Calculated properties

Crystal  Symmetry  Functional  Rigidity modulus [GPa]  Young modulus [GPa]  measured
c-ZrO2  -  r2SCAN+rVV10  117  306  Young's modulus 200 GPa (cubic, ceramic, 293 K); ZrO2 (monoclinic, P21/c): shear modulus 97 GPa (polycrystal, extrapolated to zero porosity)
orthorhombic BaSm2O4  Pnma  r²SCAN  56  143  -
orthorhombic NbNiSi  Pnma  r²SCAN  104  270  -
tetragonal ThMgAsN  P4/nmm  r²SCAN  42  106  -